Crystal & Symmetry & Case & Functional & Remark & Result \\
\hline
CaRh$_2$B$_2$ & Fddd & (010) surface plane, 6.9 Å thick film & DFT-LDA & - & E$_{vac}$ − E$_F$ 4.45 eV \\
Zr$_4$Ag & I4/mmm & - & GGA-PBEsol & - & average DOS within approximately ±0.4 eV of the Fermi level 0.951 states/eV per atom \\
MgZnSi$_2$O$_6$ & C2/c & (110) surface plane, 12.9 Å thick film & r2SCAN meta-GGA & - & ionisation energy 7.26 eV \\
Heusler TaCo$_2$Al & - & - & PBEsol+DMFT & - & long-time d-shell moment in the paramagnet (maximum over sites) 0.499 μ_B; maximum instantaneous local moment of a d shell 1.457 μ_B \\
Y2Cu2Ga & Immm & (100) surface, 8.2 Å film & HSE06 hybrid DFT & - & calculated bandgap energy 0.00 eV \\
Al$_3$PAsSb & C222$_1$ & - & MGGAC & - & calculated max. energy gap near E$_F$ 2.025 eV; calculated gap between the highest occupied and lowest unoccupied levels 2.025 eV \\
HfNi$_2$Cu & I4/mmm & (100) surface plane, 7.5 Å thick film & HSE06 hybrid DFT & - & average DOS within approximately ±0.2 eV of the Fermi level 0.594 states/eV per atom \\
TiMo & Pmmn & (010) surface plane, 8.9 Å thick film & BLYP & doubtful: it includes the strain energy of another functional's geometry & surface energy σ 1.86 J/m² \\
CaSn$_2$Te$_3$ & P$\bar{3}$m1 & (10$\bar{1}$0) surface plane, 3.9 Å thick film & r2SCAN+rVV10 & - & E$_{vac}$ − E$_{CBM}$ 4.14 eV \\
FeRhCo$_2$ & I$\bar{4}$m2 & (100) surface plane, 5.4 Å thick film & r2SCAN meta-GGA & - & E$_{vac}$ − E$_F$ 4.49 eV \\
scheelite-type SrMoO4 & I41/a & - & GGA-PBEsol & - & calculated max. energy gap near E$_F$ 3.709 eV; calculated gap between the highest occupied and lowest unoccupied levels 3.709 eV \\
Hf$_4$Zr$_2$AlAs$_2$ & Amm2 & - & GGA-PBEsol & - & formation energy -0.67 eV atom⁻¹ \\
TiNbCo$_6$ & Fm$\bar{3}$m & $\mathrm{H_{i}}^{0}$, 32 atoms/cell & TM & - & average DOS within approximately ±0.4 eV of the Fermi level 0.985 states/eV per atom \\
Ti$_2$NbPd$_9$ & P4/mmm & $\mathrm{Vac_{Pd}}^{0}$ (site 4 of 4), 48-atom cell, chemical potentials of the pure elements & MS-B86bl & doubtful: it includes the strain energy of another functional's geometry & E$_f$ 2.26 eV \\
InGa$_2$B$_2$P$_5$ & R3m & - & DFT-LDA & doubtful: it includes the strain energy of another functional's geometry & formation energy -0.07 eV atom⁻¹ \\
CsCuCoS$_2$ & I$\bar{4}$m2 & (100) surface plane, 3.8 Å thick film & GGA-PBEsol & - & average DOS within approximately ±0.2 eV of the Fermi level 0.600 states/eV per atom; largest local spin magnetic moment μ$_{spin}$ 0.850 μ_B \\